{"formula": "gaseous As(SiMe3)Cl2⁺", "case": "doublet, cation of: dichloro(trimethylsilyl)arsine", "xc": "ωB97X-D3(BJ)", "distance between As and Si [angstrom]": 2.544, "As–Cl distance (center to ligand) [angstrom]": 2.102, "θ_Cl-As-Cl [°]": 103, "smallest Cl–As–Si bond angle [°]": 105, "θ_max(Cl–As–Si) [°]": 106}
{"formula": "gaseous As(SiMe3)Cl2", "case": "name: dichloro(trimethylsilyl)arsine", "xc": "ωB97X-D3(BJ)", "distance between As and Si [angstrom]": 2.378, "As–Cl distance (center to ligand) [angstrom]": 2.186, "θ_Cl-As-Cl [°]": 100, "∠Cl–As–Si [°]": 94}